Computed values

## clean Ru(0001), RuO4 adsorbed on a full inhibitor layer of trimethylamine (bound by NMe3 → C3H8N* + ½ H2; 3.2 per nm²), less one molecule per cell,, in-plane cell area 1.57 nm²
r2SCAN+rVV10 results
shortest distance from the molecule's O to the surface's Ru: 1.92 Å
precursor Ru height above the top non-hydrogen atom of the undisturbed layer: -0.3 Å
net molecular charge in the adsorbed state (Bader partitioning): -1.98 e